First-principles data

With DFT (r2SCAN), we obtain for the (101) surface of Ni₂FeGe₂As (Pnma) a workfunction of 4.79 eV. With DFT (r2SCAN), we obtain for GaPt₃Ru₃ (P4/nmm) a mass density of 15.79 g cm⁻³, an energy above the convex hull of competing phases of 147 meV atom⁻¹, a cohesion energy of 5.67 eV atom⁻¹ and a DOS at the Fermi level of 0.77 per eV per atom.